LAK on r²SCAN geometries predicts that an O atom (bonded to 2 In and 2 Zn; 3.39 Å from the defect) at interstitial H (charge +1; as a hydroxyl; nearest metals Ga at 2.5 Å, Ga at 2.6 Å, Zn at 2.6 Å, In at 2.7 Å and Ga at 2.9 Å) in low-density a-InGaZnO₄ (ρ = 5.24 g/cm³) (remark: such values missed their lab check; a learned potential made the glass) has a ¹⁷O quadrupolar coupling constant C_Q of -1.34 MHz.